Computed values

Formula, Space group, Case, Functional, Remark, Result
3C-silicon carbide, -, "vanadium replacing C, +3 charge state, V relaxes to an interstitial-like position next to the vacated site", HSE06 (partly with r2SCAN force constants) + T-matrix, not checked against measurements; the defect's scattering is probably a little low; a charged defect's resonance can depend on the cell's size, "frequency of the lowest phonon-scattering resonance, sharp or broad, determined from scattering phase shifts 4.4 THz"
formation of SiH3(NH2) and SiCl(OH)2(OOH) from H2O2 and SiCl(OH)2(NHSiH3) in aqueous solution, -, "undissociated species, c = 1 mol/L, pure H2O as implicit solvent only", ωB97M-V/C-PCM//B3LYP-D4, checked against only a few measurements, reaction Gibbs energy ΔrG at 25 °C -9.9 kJ mol⁻¹
V_O–H complex near the a-Al2O3/β-Ga2O3(-201) interface, -, "0.7 Å deep in a-Al2O3, measured from interface 2", r²SCAN, one site in one model; a lower structure may be missing; the passivant doesn't stay bonded at the defect; its depth differs with its charge; not checked against measurements, binding energy (positive if bound) relative to a free H atom (Fermi level at the VBM of β-Ga2O3) 5.55 eV; binding energy (positive if bound) relative to a free H atom (Fermi level at mid-gap of β-Ga2O3) 4.04 eV
Rh, Fm-3m, "free-standing 3.08 nm thick (111) film, 14 atomic layers, with 8 H atoms/nm² adsorbed in an ordered layer on the top face", RPBE on rescaled r2SCAN geometries, functionals differ widely on its moments, max. site magnetic moment 0.00 μ_B
a shorted capacitor of wurtzite Al0.67Sc0.33N (0001) between W(110) electrodes, -, "8 cation planes thick, ordered alloy with zigzag chains of the rarer cation, bcc W strained to fit the film, abrupt single-domain model, with 1 N added for each outermost cation at its top interface, polarized away from the top interface", r2SCAN+rVV10, not checked against measurements, bulk ⟨Δz⟩ (mean out-of-plane polar cation–anion offset) 0.50 angstrom
A-lanthanum oxide, -, "Ti replacing La (TiLa), q = 0, S = 1/2, approximate Cs symmetry", r2SCAN on HSE06 geometries, -, total spin population on the La atoms 0.04 electrons; total spin population on the O atoms 0.09 electrons; total spin population on the Ti atoms 0.87 electrons
gas-phase dissociation GaMe3(NCMe) → GaMe2(NCMe) + CH3, -, NCMe: acetonitrile, CCSD(T)//ωB97X-D3(BJ), not checked against measurements, 0 K bond dissociation energy 3.35 eV
ruthenium (Ru), "P6_3/mmc, no. 194", "Ar interstitial (Ar_i), most stable position, Ar coordination: 4 Ru", r²SCAN, -, shortest Ar-Ru interatomic distance 2.08 angstrom; shortest distance from Ar to any Ru site of the undistorted host lattice 1.49 angstrom